Calculated properties

[GLLB-SC] ordered AlTe₀.₅Se₀.₅, sheet, at the lattice parameters of Ga₂TeSe: calculated lowest direct band-gap energy E_dir = 3.450 eV
[GW (G0W0@PBE)] ordered Sn₀.₅Ge₀.₅Te in Cm: calculated lowest direct band-gap energy E_dir = 0.610 eV
[LDA] γ-magnesium orthogermanate, (110) biaxial strain, ε = +1%: strain-induced change in total energy = 2.151 meV atom⁻¹, average of the two in-plane principal stresses (tension taken as positive) = 3.458 GPa
[PBEsol] antifluorite diberyllium carbide: ε_s = 14.5
[MACE-MPA-0 (machine-learned potential)] Bi₂Al₂Au in C2/c, +0.5% uniaxial strain parallel to [001]: strain-induced change in total energy = 0.056 meV atom⁻¹, applied uniaxial stress (σ > 0 for tension) = 0.150 GPa
[PBE+SOC] SnTaHfS₆ in P3m1, external pressure of 3 GPa: density of states within about 0.2 eV of the Fermi energy = 0.248 states/eV per atom
[r2SCAN] Cs4MnCu3F12 in Im-3m: net magnetization = 0.34 μB/atom
[PBE] ordered Sn₀.₅Si₀.₁₂₅Ge₀.₃₇₅ in P3m1, sheared by +1.2% between the [0001] and [112̄0] axes: density of states within about 0.2 eV of the Fermi energy = 0.035 states/eV per atom, strain-induced change in total energy = 0.338 meV atom⁻¹, shear stress = 0.315 GPa
[PBEsol] Pd₁₀YNa in P6/mmm, uniaxial [0001] strain of +1.6%, laterally clamped: mean NN distance = 2.701 Å, min. Na–1NN distance = 3.009 Å, maximum distance from Na to its first-shell neighbors = 3.009 Å
[PBE] calcium hydride iodide in P6₃/mmc: lowest q = 0 optical phonon frequency ν_opt (minus sign if imaginary) = 52.67 cm^-1, average electronic part of the relative permittivity = 5.016
[vdW-DF] Pt₃SrO₆ in Cmmm: ΔH_f = -1.20 eV atom⁻¹
[HSE06@PBE] InNaI₂O₆ in Pc: calculated E_gap = 1.75 eV
[PBEsol] ordered Hg₀.₂₅Zn₀.₇₅S in Pm, (010) biaxial strain, ε = +1%: lowest q = 0 optical phonon frequency ν_opt (minus sign if imaginary) = 33.06 cm^-1
[PBEsol] LaZn2 in P6/mmm: lowest q = 0 optical phonon frequency ν_opt (minus sign if imaginary) = 119.4 cm^-1
[LDA] TiNbN2 in C2/m: density of states within about 0.4 eV of the Fermi energy = 0.420 states/eV per atom
[PBE] AgIn2 in R-3m: length of lattice vector a = 3.249 Å, unit-cell parameter c = 23.40 Å, density ρ = 7.857 g/cc, mean NN distance = 3.075 Å
[PBEsol] Sc₄YBN₆ in P4mm: V/N = 11.4 A^3/atom
[PET-OMAD-S (machine-learned potential)] NiPd₂PtSi₄ in Pm, +3% uniaxial strain parallel to [010]: strain-induced change in total energy = 3.443 meV atom⁻¹, applied uniaxial stress (σ > 0 for tension) = 2.701 GPa
[SCAN] BAl₃N₄ in Cm: harmonic average of the effective mass of holes over crystal directions = 0.814 mₑ
[LDA] W₂TeO₉ in Imma, Imma ordering, 67% unlike pairs: electron effective mass = 0.50 mₑ
[rev-vdW-DF2] ordered GeS₀.₅Se₀.₅ in Pmn2₁, (010) biaxial strain, ε = +1.6%: length of lattice vector a = 3.850 Å, lattice parameter b = 10.74 Å, unit-cell parameter c = 4.423 Å, density ρ = 4.656 g/cc, mean NN distance = 2.516 Å, min. S–1NN distance = 2.441 Å
[PBEsol] HfSiGe₂ in R3m: V/N = 24.3 A^3/atom
[PBEsol] YAgCs₂Cl₆ in Fm3̄m: length of lattice vector a = 10.58 Å, density ρ = 3.789 g/cc, mean NN distance = 2.841 Å; vs lab value: a = 10.698 Å (cubic elpasolite (K2NaAlF6 type))
[LDA] Ba2LuNbO6 in P4/mmm, P4/mmm order with 33% unlike pairs: density ρ = 7.455 g/cc, mean NN distance = 2.177 Å